Computed values

bare Cu(111), inhibitor layer of pentanenitrile (bound by BuCN → C5H8N* + ½ H2), 1.48 nm² cell by optB88-vdW//r2SCAN+rVV10 (remark: r2SCAN+rVV10 missed its lab check on layers' densities and losses; this layer may not form) → differential adsorption reaction energy per molecule, 4 → 4.7 molecules/nm² (negative = exothermic) 0.15 eV, differential adsorption reaction energy per molecule, 4.7 → 5.4 molecules/nm² (negative = exothermic) 0.08 eV